Task: estimate the RPBE result for the AsZr2 (112) surface in I4/mmm.
Answer: adsorption energy of H by RPBE -0.98 eV

Q: What does RPBE give for the RhV (110) surface in Cmmm?
A: The adsorption energy of H by RPBE is -0.68 eV, the adsorption energy of N by RPBE is -1.32 eV and the adsorption energy of H less that of N by RPBE is 0.64 eV.